Simulation summary

Al2Bi3Te3I3Br6 (Cm, monoclinic) was studied in r2SCAN+D4, where its average volume per atom equals 38.5 Å3/atom.

TlPb2Br5 (I4/mcm) was studied in GGA-PBE, where its average volume per atom equals 33.6 Å3/atom.

W2CCl2 (P-3m1) was studied in r2SCAN+rVV10, where its average volume per atom equals 16.6 Å3/atom.

Within GGA-PBE, NbYCa2O6 (P2_1/c, monoclinic) is found to have an average volume per atom of 13.3 Å3/atom.